Simulation summary

| compound | symmetry | method | result |
|---|---|---|---|
| TiPtCuZn | F-43m | DFT (r2SCAN) | optical dielectric constant (real part, 633 nm) -0.75; imaginary part of the dielectric function at 633 nm 19 |
| triclinic C26H38CuN4O8 | P1, #1 | r2SCAN+rVV10 shifted to the HSE06 gap | real part of the refractive index at 589 nm with the electric field 29° off the b axis 1.58; index of refraction at 25° to the a-axis for a wavelength of 589 nm 1.59; principal refractive index at 589 nm (axis inclined 21° to c) 1.63 |
| trigonal Sr2MgNiIn6 | P-3m1, #164 | DFT (r2SCAN) | bare plasma frequency ωpl 4.22 eV; √⟨v_F²⟩ 6.25 ×10⁵ m/s; ρ0λ product 18.2 ×10⁻¹⁶ Ω m²; smallest principal plasma frequency 3.89 eV; maximum plasma frequency 4.38 eV; ρλ along the most favorable axis 17.7 ×10⁻¹⁶ Ω m² |
| orthorhombic Ti3MoGa4 | Pmn21, #31 | DFT (r2SCAN) | bare plasma frequency ωpl 2.32 eV; √⟨v_F²⟩ 2.40 ×10⁵ m/s; ρ0λ product 23.2 ×10⁻¹⁶ Ω m²; smallest principal plasma frequency 2.18 eV; maximum plasma frequency 2.52 eV; ρλ along the most favorable axis 20.6 ×10⁻¹⁶ Ω m² |
| hexagonal Sc2Ir3Al | P63/mmc, #194 | DFT (r2SCAN) | closest Ir–Al contact distance 2.50 Å; closest Sc–Ir contact distance 2.83 Å |
| monoclinic SbP2O6F | C2/c, #15 | r2SCAN shifted to the HSE06 gap | absorption threshold for vertical transitions at α = 1 μm⁻¹ 5.35 eV; calculated onset–gap separation (E_onset − E_gap) 0.01 eV; absorption threshold for vertical transitions at α = 10 μm⁻¹ 5.36 eV; direct-transition absorption coefficient α(589 nm) 0.00 per μm; limiting efficiency of a 0.5-micrometre-thick solar cell based on the direct absorption spectrum 0.0 % |
| rhombohedral La2Ag12Al5 | R-3m, #166 | DFT (r2SCAN) | absorptive part of the interband relative permittivity at 3 eV 9.5; absorptive part of the interband relative permittivity at 5 eV 5.5 |
| cubic Fr2UI6 | Fm-3m, #225 | r2SCAN+U | effective mass of electrons 11.00 m_0 |
| monoclinic K2Ce2MgSe6 | C2/m, #12 | r2SCAN+rVV10 shifted to the HSE06 gap | calculated onset–gap separation (E_onset − E_gap) 0.14 eV; absorption threshold for vertical transitions at α = 10 μm⁻¹ 2.29 eV; direct-transition absorption coefficient α(589 nm) 0.22 per μm; limiting efficiency of a 0.5-micrometre-thick solar cell based on the direct absorption spectrum 18.3 % |
| tetragonal Ti3P | P42/n, #86 | DFT (r2SCAN) | PDOS(EF) of titanium 3d orbitals per eV per atom of Ti 0.74; PDOS(EF) of phosphorus 3p orbitals per eV per atom of P 0.041 |
| tetragonal Fr2K5O2Br3 | I4/mmm, #139 | r2SCAN + spin-orbit coupling | VB spin splitting 0.00 meV; valence-band linear Rashba/Dresselhaus spin-splitting coefficient 0.00 eV Å; spin splitting ΔCB 0.00 meV; spin-splitting coefficient αCB 0.00 eV Å |
| MgMn3Cl8 | R-3m | r2SCAN+U+rVV10 | ΔE to next VB (same spin) 0.00 eV |